| crystal | system | functional | remark | result |
|---|---|---|---|---|
| α-quartz SiO2(0001) with 9.7 geminal silanols per nm² | etch step (*O)2SiCl2 + HCl(g) → (*O)SiCl3 + *OH (HCl breaking the Si-O back bond), 1.44 nm² cell | r²SCAN+rVV10 | this method missed its lab check on barriers | ΔE‡ relative to the adsorbed reactants 1.67 eV; transition-state energy relative to the separated reactants 1.37 eV; backward activation energy Ea,b 0.51 eV; Ea,overall (largest value of later-state energy minus earlier-state energy) 1.67 eV |
| H-covered GaN(000-1) | reaction SiH2(g) + H* → SiH3* (insertion in a surface bond) at a surface N atom, H on three top atoms in four, 1.05 nm² cell | r²SCAN+rVV10 | not checked against measurements | forward reaction barrier from the adsorbed state 2.93 eV; ΔE‡_rev 3.35 eV |
| Ge(111), with one H on each top Ge atom | etch step (*Ge)GeH2F + HF(g) + H2O(g) → *GeH + GeH2F2(g) + H2O(g) (HF breaking the last Ge-Ge back bond, with H2O as the proton's relay), 1.25 nm² cell | RPBE//r²SCAN+rVV10 | r2SCAN+rVV10 missed its lab check on barriers; a higher saddle may lie on the way; the saddle covers only part of the step | ΔE‡ relative to the adsorbed reactants 1.43 eV; transition-state energy relative to the separated reactants 1.09 eV; transition-state energy relative to the adsorbed products 1.19 eV |
| Si(100)-(2×1):H with one H per dimer atom | etch step (*Si)2SiI2 + HI(g) → (*Si)SiI3 + *SiH (HI breaking the Si-Si back bond; once the site has reacted with 1 HI), lateral cell size: 1.18 nm² | RPBE//r²SCAN+rVV10 | r2SCAN+rVV10 missed its lab check on barriers | ΔE‡ relative to the adsorbed reactants 1.67 eV; transition-state energy relative to the separated reactants 1.70 eV; backward activation energy Ea,b 1.84 eV; Ea,overall (largest value of later-state energy minus earlier-state energy) 1.70 eV |